Simulation summary

clean W(110) surface, reaction AlCl3 → AlCl2* + Cl* at a full inhibitor layer of butanethiol (bound by BuSH → C4H9* + S* + ½ H2; 2.7 per nm²), 1.48 nm² surface unit cell by r2SCAN+rVV10 (remark: not checked against measurements; the inhibitors move aside, over an unknown barrier) -> energy of the adsorbed products relative to the separated reactants -1.81 eV
the reaction CH2CHCH2* → CH2CCH2* + H* on Ru(0001) by r2SCAN+rVV10//rev-vdW-DF2 (remark: not checked against measurements) -> ΔE of reaction with adsorbates at infinite separation -0.10 eV
HCOOH* → CHOH* + O* on Mo(110) precovered with 5.3 Br/nm², 1.12 nm² surface supercell by rev-vdW-DF2 (remark: not checked against measurements; the layer rearranges into a higher form than its reference, and a lower one may exist; an adsorbed state may be short-lived) -> ΔE of reaction with adsorbates at infinite separation -0.85 eV
wurtzite CoO(0001) with 5.7 bridging OH per nm² (a model of cobalt's native oxide), reaction RuCp2 → C10H9Ru* + H* (by C-H scission, and then H2O leaves to the gas, taking the surface's OH with it; RuCp2 = bis(cyclopentadienyl)ruthenium), 1.40 nm² cell by optB88-vdW//r2SCAN+rVV10 (remark: not checked against measurements; this method nearly closes the oxide's gap) -> energy of the adsorbed products relative to the separated reactants -0.62 eV, reaction energy to the fully separated products, referenced to the separated reactants 0.28 eV, gaseous product desorption energy 0.90 eV